## WNbTe₄ in P-6m2, No. 187, +2.4% uniaxial deformation along [1-100]
rev-vdW-DF2 results
electronic density of states near the Fermi level (within about 0.2 eV): 0.564 states/eV per atom
strain energy: 4.284 meV/atom
uniaxial normal stress (compression negative): 2.341 GPa

## PtSnSe₄ in P-3m1, No. 164
r2SCAN meta-GGA results
electronic density of states near the Fermi level (within about 0.2 eV): 0.109 states/eV per atom

## InAgSe in P4/mmm, at 15 GPa
DFT (PBEsol) results
electronic density of states near the Fermi level (within about 0.2 eV): 0.342 states/eV per atom
mean Fermi speed: 8.289 10⁵ m/s

## γ-MoC in P-6m2
DFT (PBE) results
electronic density of states near the Fermi level (within about 0.2 eV): 0.213 states/eV per atom
mean Fermi speed: 5.598 10⁵ m/s

## Pb₂SbVO₆ in Pmm2, No. 25
DFT (PBEsol) results
electronic density of states near the Fermi level (within about 0.2 eV): 0.306 states/eV per atom
DOS spin polarization near EF: 81.01 %
largest local magnetic moment (spin contribution): 1.129 Bohr magnetons

## Co₂IrTi in P4/mmm, No. 123
r2SCAN meta-GGA results
electronic density of states near the Fermi level (within about 0.2 eV): 0.950 states/eV per atom
mean Fermi speed: 3.220 10⁵ m/s

## B2 ZnAg
revPBE+D3(BJ) results
electronic density of states near the Fermi level (within about 0.2 eV): 0.235 states/eV per atom
mean Fermi speed: 14.41 10⁵ m/s
total energy with respect to the P4/mmm structure: -6.02 meV/atom

## TaNb2C3 in Amm2
DFT (PBEsol) results
electronic density of states near the Fermi level (within about 0.2 eV): 0.798 states/eV per atom

## YBaCuFeO5 in P4mm
DFT-LDA results
remark: doubtful
electronic density of states near the Fermi level (within about 0.2 eV): 0.422 states/eV per atom

## NbPbO₃ in Pm-3m, No. 221, with the lattice vectors of PbTiO₃
r2SCAN meta-GGA results
electronic density of states near the Fermi level (within about 0.2 eV): 0.359 states/eV per atom

## LaAl2Zn2 in P-3m1
PBE+D3(BJ) results
electronic density of states near the Fermi level (within about 0.2 eV): 0.743 states/eV per atom

## GaInAsSb in R3m, No. 160, under biaxial strain of +2% in the (0001) plane, other dimensions fixed
PBE+D3(BJ) results
electronic density of states near the Fermi level (within about 0.2 eV): 0.093 states/eV per atom